Simulation summary

According to DFT (PBEsol), the (11-20) surface of SrLaCu2As2 (P-3m1) (4.2 Å film) has a surface energy of 1.14 J/m². According to hybrid DFT (HSE06), the (001) surface of MgSnSi2O6 (C2/c) (10.3 Å film) has an ionization energy of 6.37 eV.